Calculated properties

r2SCAN meta-GGA predicts that the (210) surface of double perovskite Sr2AlTaO6 (Fm-3m) has a specific surface energy of 1.58 J/m2.
GGA-PBEsol gives IrMgO4 (No. 13) a bulk elastic modulus of 143 GPa.
r2SCAN, against HSE06's band edges gives Ga replacing Si in α-quartz SiO2 (No. 154) an acceptor ionization energy ΔE_A from the valence band edge of 2.59 eV, a depth of the deepest CTL from the closest band edge of 2.59 eV, a peak emission energy E_em of the defect of 3.75 eV and a classical capture barrier height in the configuration coordinate diagram of 2.45 eV.
r2SCAN meta-GGA predicts that BiLaCaSrO6 (No. 7) (remark: without LO-TO splitting) has an ω_max(Γ) of 608 cm^-1.